| formula | symmetry | case | method | remark | mean inverse phonon lifetime at 0.5 THz from the defect mass difference alone [ns⁻¹] | mean inverse phonon lifetime at 1 THz from the defect mass difference alone [ns⁻¹] | mean inverse phonon lifetime at 1.5 THz from the defect mass difference alone [ns⁻¹] | mean inverse phonon lifetime at 2 THz from the defect mass difference alone [ns⁻¹] | mean inverse phonon lifetime at 3 THz from the defect mass difference alone [ns⁻¹] | mean inverse phonon lifetime at 4 THz from the defect mass difference alone [ns⁻¹] |
|---|---|---|---|---|---|---|---|---|---|---|
| rhombohedral ZnInGaO4 | R3m | lithium substituting for zinc, ordered model, q = -1, n_def = 1×10²⁰ cm⁻³, without phonon-carrier scattering | HSE06 (partly with r2SCAN force constants) + T-matrix and Boltzmann transport | the same calculation in r2SCAN missed its lab check on dopants that give free carriers; the real, disordered material conducts heat much less well | 0.0037 | 0.059 | 0.29 | 0.93 | 9.2 | 25 |